Compound & Symmetry & Case & Method & Remark & Result \\
\hline
single H atom trapped in an O vacancy in amorphous InGaZnO4, cooled at 270 K/ps & - & total charge -1, r(H–Ga)₁ = 1.67 Å, r(H–Ga)₂ = 1.73 Å, r(H···O) = 2.56 Å to the nearest O & DFT-r2SCAN & a learned potential made the glass; this method's wavenumbers just missed their lab check & highest harmonic wavenumber of H 1791 cm-1; Bader charge of H -0.48 e \\
P42/nmc ZrO2 with 6.25 cation% Ce layered plane by plane into adjacent cation planes normal to the polar phase's b-axis & - & relaxed lattice, Zr30Ce2O64 simulation cell & DFT-r2SCAN & the same calculation in r2SCAN+rVV10 missed its lab check & mean static permittivity (at fixed strain) 56.4; lowest principal static permittivity (at fixed strain) 19.3; middle principal static permittivity (at fixed strain) 74.0; highest principal static permittivity (at fixed strain) 75.9 \\
C54 TiSi2 & Fddd & Mn on Ti's site & DFT-r2SCAN & not checked against measurements & relaxation volume -5.7 Å³; local moment on the solute 2.3 μB; change in the total moment from the defect 1.3 μB; slope of the formation energy with tensile biaxial strain in the (001) plane 88 meV/%; slope of the formation energy with tensile strain under uniaxial stress along [100] 50 meV/% \\
Pb-doped orthorhombic Pbcn HfO2 with 3.12% of cation sites doped and charge-compensating O vacancies on 1.56% of O sites & - & fully relaxed, single Hf31PbO63 SQS & DFT (LDA) & not checked against measurements & shortest edge of the pseudocubic cell 4.896 Å; middle edge of the pseudocubic cell 5.149 Å; longest edge of the pseudocubic cell 5.628 Å \\
Cu2O(100) with 5.6 bridging OH/nm² (model of native copper oxide) & - & butanal adsorbed, simulation cell cross-section 1.43 nm² & r2SCAN+rVV10 & - & change in the cell's dipole moment on adsorption (positive if its positive end points outward) 0.18 e Å; zero-point correction to the adsorption energy 0.04 eV; harmonic entropy of adsorption (250 °C, 1 bar) -164 J/(mol K) \\
gas-phase reaction ZrBr4 + H2O → ZrBr3(OH) + HBr & - & - & PBE0-D3(BJ) & not checked against measurements; the saddle lies below the separated products; the barrier from the reactants' complex may be much higher & activation enthalpy at 298 K (one step, from separated reactants) 19.0 kJ/mol; activation entropy at 298 K and 1 bar (one step, from separated reactants) -128 J/(mol K) \\
wurtzite-type AlN with magnesium substituted on 25% and molybdenum on 8.33% of the cation sites & - & zero stress, single Al32Mg12Mo4N48 SQS, lowest-energy unconstrained switching path found, 48 f.u. reversed & HSE06 on r2SCAN+rVV10 geometries & - & computed band gap (at the transition state) 1.00 eV \\
a-In-Ga-O (cation ratio In:Ga = 3:1) & - & In atom (bonded to 5 O; to 6 O without the defect; 3.83 Å from the defect) at interstitial H (charge -1; as H on metal; nearest metals In at 1.9 Å, In at 2.0 Å, Ga at 2.8 Å, Ga at 3.2 Å and In at 3.4 Å) & DFT-r2SCAN & such values missed their lab check, which had only other elements; a learned potential made the glass; usually not the lowest form at this charge & quadrupole coupling C_Q of ¹¹⁵In 130 MHz; field-gradient asymmetry η 0.81 \\
dissociation of C2F5CH2OH into CF3CF2CHOH and H in the gas phase & - & parent molecule: 2,2,3,3,3-pentafluoro-1-propanol & B2GP-PLYP-D3(BJ)//ωB97X-D3(BJ) & not checked against measurements & bond dissociation energy at 0 K 3.94 eV \\
an O vacancy near the interface of amorphous Al2O3 on amorphous InGa3Zn2O8 & - & 0.3 Å into the amorphous InGa3Zn2O8 from interface 1, total charge 0, reaction: the O vacancy + H2 → 2 H on its cations & DFT-r2SCAN & one path at one site in one model; not checked against measurements & forward barrier 1.39 eV \\
4H-silicon carbide & - & Cl substitutional on C paired with interstitial H, lowest-energy configuration for each charge state & DFT-r2SCAN & not checked against measurements & lowest principal value of the elastic dipole (positive if it expands the crystal) (charge +1, Fermi level at the valence band top) 18.0 eV; middle principal value of the elastic dipole (positive if it expands the crystal) (charge +1, Fermi level at the valence band top) 21.5 eV; highest principal value of the elastic dipole (positive if it expands the crystal) (charge +1, Fermi level at the valence band top) 22.7 eV \\
rupture of the Si–N linkage upon H2F3⁻ attack on Si(NH2)2(OH)–NHSiH3 (a molecular model of silicon nitride) in aqueous media & - & 3 additional explicit water molecules, 1 M etchant, associative mechanism & LC-ωPBE-D3(BJ)/SMD//B3LYP-D4 & this method missed its lab check; probably overstates the barrier, as another protonated group would leave first; ωB97M-V's Si-N barriers are far below those from measured etch rates & Gibbs energy barrier at 25 °C (largest rise from the reactants or any minimum reached first) 47.9 kJ/mol; log10 of the Eyring rate per bond in s⁻¹ (25 °C, 1 mol/L of etchant) 4.4 \\
clean ruthenium (0001) surface & - & reaction triazole → C2H2N3* + H* (by N-H scission; triazole = 1,2,4-triazole), 1.01 nm² slab cell, gas phase at 10 Pa & transition-state theory on r2SCAN+rVV10 & this method missed its lab check on sticking probabilities; with estimated vibrations & log10 of the prefactor of the reaction from the adsorbed state in s⁻¹ (250 °C) 14.1; log10 of the rate constant of the reaction from the adsorbed state in s⁻¹ (250 °C) 8.7 \\
a-In-Zn-O (cation ratio In:Zn = 1:3) & - & In atom (bonded to 6 O at 2.11 to 2.38 Å), quenched structure 2, no defects & r2SCAN with semicore states & such values missed their lab check, which had only other elements; a learned potential made the glass & quadrupole coupling C_Q of ¹¹⁵In 236 MHz \\
initially bare bixbyite Y2O3(111), after replacing 1.5 O per nm² by 2 Cl each & - & reaction O(surface) + 2 HCl(g) → 2 Cl(surface) + H2O(g), 1.94 nm² cell & HSE06//r2SCAN+rVV10 & not checked against measurements & mean reaction energy (from zero up to this coverage) -3.49 eV; mean reaction energy (from 0.5 per nm² up to this coverage) -3.42 eV \\
free-standing (001) slab of tetragonal (P42/nmc) ZrO2 with 7 cation layers & - & indexing cell: 3.6 × 3.6 × 5.2 Å, adsorbates: none & r2SCAN+rVV10 & the same calculation in HSE06 missed its lab check; the k-mesh can miss a band edge & ionisation energy (from the bulk band edge, mean of both faces) 8.14 eV \\